DD-r2SCAN predicts that the Ni_In defect in bixbyite In2O3 in Ia-3 (In site, CN = 6 (O), d_avg = 2.18 Å, M = 1 μB (q = 0), 2 μB (q = -1)) (remark: the host also self-traps holes; such values missed their lab check) has a full width at half maximum of the emission band at 0 K for hole capture at charge -1 of 0.39 eV.

r2SCAN + Boltzmann transport gives C15 Al2Ca in Fd-3m (remark: this method missed its lab check) a ρ_ph(295 K) of 9.91 micro-ohm cm, a ρ_ph(373 K) of 13.0 micro-ohm cm and a ρ_ph(673 K) of 24.9 micro-ohm cm.

r2SCAN + T-matrix and Boltzmann transport gives the Hg_Ga defect in gallium nitride (GaN) (q = -1, defect density 1×10²⁰ cm⁻³, without phonon-carrier scattering, orientational average) (remark: this method missed its lab check on dopants that give free carriers) a LTC at 300 K with the defect modelled solely by its mass difference ΔM of 108 W m⁻¹ K⁻¹.

HSE06 gives the (Ga_Hf + V_O) complex in hafnium zirconium oxide (HfZrO4) in Pc (ordered phase of the alloy, minimum-energy defect configuration at each q) (remark: the supercell may bias an open shell's anisotropy; not checked against measurements) a biaxial strain coefficient of the formation energy ((001) plane, tensile strain positive) in charge state +2, Fermi energy at the valence-band maximum of 90 meV/% and a slope of defect formation energy vs. tensile strain, uniaxial stress along [100], charge +2, Fermi level at the valence band edge of -5 meV/%.

r2SCAN predicts that an O vacancy (charge +1; the missing O was bonded to 1 In, 1 Ga and 1 Zn; nearest metals Ga at 2.1 Å, In at 2.1 Å, Zn at 2.5 Å, Zn at 3.2 Å and Ga at 3.4 Å) in a-InGaZnO (In:Ga:Zn = 1:3:6) (remark: not checked against measurements; a learned potential made the glass; this form is never the stable one in HSE06) has a square root of the second central moment of the full EPR spectrum due to In, Ga and H hyperfine interactions of 115.6 mT, an rms EPR linewidth ΔB_rms (whole pattern, In, Ga and H hyperfine structure, top-contributing nucleus left out) of 56.4 mT and a participation ratio (PR) of the spin density as a fraction of a roughly 150-atom cell of 0.037.

PBEsol predicts that Si on Al's site in a stack of amorphous Al2O3 between TiN(001) electrodes with 5.2 more O per nm² (2.2 Å from the electrode's outer plane at interface 1, at a site bonded to 1 N + 5 O, 8.6×10¹³ per cm²) (remark: one site in one model; not checked against measurements) has a formation energy at the electrode's Fermi level (against Si and fcc Al) of 1.05 eV.

r2SCAN predicts that an H atom (of a hydroxyl; nearest O at 0.973 and 2.39 Å; its O has In at 2.11 Å (which has 5 O), Zn at 2.17 Å (4 O), Zn at 2.19 Å (4 O)) at interstitial H (charge +1; as a hydroxyl; nearest metals In at 2.6 Å, Zn at 2.7 Å, Zn at 2.7 Å, Zn at 2.7 Å and Ga at 3.3 Å) in a-InGaZnO4 (low density, 5.24 g/cc) (remark: such values missed their lab check, which had only other elements; a learned potential made the glass) has a ²H quadrupole coupling constant C_Q of 0.279 MHz and a quadrupole asymmetry parameter η of 0.03.

HSE06 predicts that self-trapped holes (a peroxide at charge +2) in amorphous Ga2O3 (on atoms within a few Å of an O site at the top of the valence band, originally bonded to Ga at 1.87 Å, Ga at 1.98 Å, Ga at 2.07 Å) (remark: a learned potential made the glass; not checked against measurements, and a related check on crystals missed; one site in one model) has a (2+/0) transition level below the conduction band of 2.20 eV and a (2+/0) transition level above the valence band of 1.24 eV.

r2SCAN + SOC gives Na3AgIn2 intermetallic in Fd-3m (structure optimized with r2SCAN) a ⟨v_F⟩ of 4.30 ×10⁵ m/s.

transition-state theory on rev-vdW-DF2//r2SCAN+rVV10 predicts that MoOCl4 adsorbed on a full inhibitor layer of butanal (bound by butanal → C4H7O* + ½ H2; 5.9 per nm²) on clean Mo(110) (surface cell area 1.54 nm², p = 10 Pa) (remark: not checked against measurements; each molecule is taken to wait as the bound ion; the adsorbed precursor is ionized, so this holds only at about one per cell; with estimated vibrations) has a log10(equilibrium coverage) of the molecularly adsorbed species at 400 °C, as a fraction of sites and with reactions neglected of -1.2.

r2SCAN with semicore states predicts that an O atom (bonded to 4 In at 2.13 to 2.40 Å) in amorphous indium gallium oxide with an atomic In:Ga ratio of 3:1 (sample 1, generated by quenching, no defect introduced) (remark: such values missed their lab check; a learned potential made the glass; the sign means little, as η is near 1) has a ¹⁷O quadrupolar coupling constant C_Q of 2.28 MHz.

CCSD(T)//ωB97X-D3(BJ) predicts that the gas-phase dissociative electron attachment e⁻ + HfBr(NMe2) → HfBr + NMe2⁻ (remark: not checked against measurements; the spin-orbit correction may lower a closed shell slightly too much) has a thermochemical threshold at 0 K of 3.70 eV.

r2SCAN-D4//ωB97X-D3(BJ) predicts that gaseous Al(NEtMe)3 (name: tris(ethylmethylamido)aluminium) (remark: not checked against measurements; the ion is at best metastable) has an AEA of 0.01 eV and a VDE (anion) of 1.04 eV.

ωB97M-V//ωB97X-D3(BJ) predicts that gaseous SiCl2(NMe2)⁺ (cation of: dichloro(dimethylamido)silicon) has a ground-state multiplicity of 1.

PBEsol on HSE06 geometries predicts that an O vacancy (charge +2; 0.7 Å into the amorphous SiO2 from the interface; nearest its centre are O at 2.1 Å, O at 2.4 Å and Hf at 2.5 Å) in a stack of orthorhombic Hf0.5Zr0.5O2(100) film on an amorphous SiO2 substrate (remark: atoms' shifts narrowly missed their lab check; one small model of the interface; the alloy is an ordered stand-in; atoms move off their sites) has a defect-induced chemical shift of the silicon 2p binding energy (initial state, one atom, higher-valued of 2 environments at 2.9 Å from the defect centre) of 0.65 eV, a defect-induced initial-state O 1s core-level shift for one atom 2.9 Å from the defect center of 0.72 eV, an initial-state O 1s BE shift due to the defect for the atom with the lower of 2 distinct values 3.0 Å from its center of 0.29 eV, a defect-induced chemical shift of the oxygen 1s binding energy (initial state, one atom, higher-valued of 2 environments at 3.0 Å from the defect centre) of 0.61 eV, a defect-induced initial-state Si 2p core-level shift for one atom 3.2 Å from the defect center of 0.48 eV and an initial-state O 1s BE shift due to the defect for the atom with the lower of 2 distinct values 3.2 Å from its center of 0.53 eV.

LDA gives a 5-layer stack of BN in Ab Ca Ab Ca Ab stacking (stacking listed bottom to top, anions in uppercase) (remark: not checked against measurements) a valence-band maximum (VBM) vs. vacuum above the slab of -6.026 eV and a conduction band minimum relative to the top vacuum level of -1.799 eV.